{"formula": "NbYO4", "sg": "P-4m2, No. 115", "xc": "DFT (PBE)", "E_form [eV atom⁻¹]": -2.9}
{"formula": "HfSiC2", "sg": "P6_3mc, No. 186", "xc": "r2SCAN meta-GGA", "E_form [eV atom⁻¹]": -0.2}
{"formula": "SrBa2SO6", "sg": "Fm-3m, No. 225", "xc": "WC", "remark": "doubtful: it includes the strain energy of another functional's geometry", "E_form [eV atom⁻¹]": -2.3}
{"formula": "GeSn8C", "sg": "Imm2, No. 44", "xc": "MACE-MPA-0 (machine-learned potential)", "E_form [eV atom⁻¹]": 0.3}
{"formula": "CoCs2C2O6", "sg": "Fdd2, No. 43", "xc": "PBE+U", "E_form [eV atom⁻¹]": -1.9}
{"formula": "NbPF", "sg": "Cmmm", "xc": "r2SCAN meta-GGA", "remark": "doubtful: it includes the strain energy of another functional's geometry", "E_form [eV atom⁻¹]": -1.3}
{"formula": "MoWSe3Te", "sg": "P3m1, No. 156", "xc": "r2SCAN+rVV10", "remark": "doubtful: it includes the strain energy of another functional's geometry", "E_form [eV atom⁻¹]": -0.5}
{"formula": "CdZn5S6", "sg": "P3m1", "xc": "PBE+D3", "E_form [eV atom⁻¹]": -0.9}
{"formula": "NbTiN2", "sg": "P3m1, No. 156", "xc": "DFT (PBE)", "remark": "doubtful: it includes the strain energy of another functional's geometry", "E_form [eV atom⁻¹]": -1.0}
{"formula": "AsSc3SeTe5", "case": "sheet", "xc": "DFT (PBEsol)", "E_form [eV atom⁻¹]": -0.9}
{"formula": "EuSi2", "sg": "P4132", "xc": "MACE-MPA-0 (machine-learned potential)", "E_form [eV atom⁻¹]": -0.4}
{"formula": "Pb3Si2C3", "sg": "Pm, No. 6", "xc": "PBE+D3", "remark": "doubtful: it includes the strain energy of another functional's geometry", "E_form [eV atom⁻¹]": 0.8}
{"formula": "1T-PtSe2", "sg": "P-3m1, No. 164", "xc": "PBE+D3(BJ)", "E_form [eV atom⁻¹]": -0.4}
{"formula": "In5AlP6", "sg": "Cm, No. 8", "xc": "SevenNet-l3i5 (machine-learned potential)", "E_form [eV atom⁻¹]": -0.3}
{"formula": "rocksalt GeSe", "sg": "Fm-3m, No. 225", "observed": "GeSe (Pnma): formation enthalpy = -50.3 kJ/mol (298.15 K)", "xc": "PET-OMAD-S (machine-learned potential)", "E_form [eV atom⁻¹]": -0.2}
{"formula": "YCo4Ni", "sg": "P-6m2", "xc": "DFT (PBE)", "E_form [eV atom⁻¹]": -0.1}
{"formula": "AuNiSn2", "sg": "P-31m", "xc": "DFT-LDA", "remark": "doubtful: it includes the strain energy of another functional's geometry", "E_form [eV atom⁻¹]": -0.2}
{"formula": "RuNiGa2", "sg": "P4/mmm", "xc": "r2SCAN meta-GGA", "remark": "doubtful: it includes the strain energy of another functional's geometry", "E_form [eV atom⁻¹]": -0.4}
{"formula": "C3Si5", "sg": "C2/c, No. 15", "xc": "PW91", "remark": "doubtful: it includes the strain energy of another functional's geometry", "E_form [eV atom⁻¹]": 0.1}
{"formula": "AgIn2", "sg": "C2/m", "xc": "DFT (PBEsol)", "E_form [eV atom⁻¹]": 0.0}
{"formula": "ordered Al0.25Ga0.75P", "sg": "R3m, No. 160", "xc": "SevenNet-0 (machine-learned potential)", "E_form [eV atom⁻¹]": -0.5}
{"formula": "Co2VTiSi2", "sg": "P2_1/m, No. 11", "xc": "r2SCAN meta-GGA", "remark": "doubtful: it includes the strain energy of another functional's geometry", "E_form [eV atom⁻¹]": -0.7}
{"formula": "In8N5P3", "sg": "P3m1", "xc": "r2SCAN meta-GGA", "E_form [eV atom⁻¹]": -0.1}
{"formula": "Ga3PAs2", "sg": "P3m1, No. 156", "xc": "PET-OMAD-S (machine-learned potential)", "E_form [eV atom⁻¹]": -0.3}